crystal & system & method & ¹⁷O A-tensor eigenvalue of smallest magnitude [MHz] & ¹⁷O principal hyperfine coupling constant (middle by magnitude) [MHz] & principal component of A(¹⁷O) with the largest absolute value [MHz] & core contribution to the ¹⁷O Fermi contact term [MHz] \\
\hline
argutite (germanium(IV) oxide) & point defect Al$_\text{Ge}$, charge 0, spin 1/2, about Cs symmetry, nucleus: O with 3 Ge at 1.89 to 1.90 Å, 2.66 Å from the atom with the most spin, mean of 2 alike & HSE06 & 2.30 & 2.66 & -12.9 & 3.96 \\